First-principles data

Crystal  Space group  System  Theory  Elastic strain energy [meV atom⁻¹]  Mean in-plane stress σ∥ (positive = tensile) [GPa]
LaYAl2O6  R32  -2.4% biaxial strain in the (0001) plane, other dimensions held  MACE-MPA-0 (machine-learned potential)  20.03  -12.97